Computed values

CH2CNH adsorbed on Si-terminated TaSi2(10-12) / optB88-vdW//rev-vdW-DF2 (remark: the same calculation in rev-vdW-DF2 missed its lab check on binding energies) / harmonic free energy of adsorption at 10 Pa (200 °C): -0.94 eV / harmonic free energy of adsorption at 10 Pa (300 °C): -0.65 eV / harmonic free energy of adsorption at 10 Pa (400 °C): -0.36 eV